Compound, Space group, Theory, Result
TiAgZn4, P4/mmm, DFT (r2SCAN), imaginary dielectric function ε2 (interband only) at 0.5 eV 64; imaginary dielectric function ε2 (interband only) at 0.75 eV 31; imaginary dielectric function ε2 (interband only) at 1 eV 31; imaginary dielectric function ε2 (interband only) at 1.25 eV 28; imaginary dielectric function ε2 (interband only) at 1.5 eV 26; imaginary dielectric function ε2 (interband only) at 2 eV 23
tetragonal BaMgPt2Zn, I-4m2, DFT (r2SCAN), imaginary dielectric function ε2 (interband only) at 3 eV 11; imaginary dielectric function ε2 (interband only) at 5 eV 4.2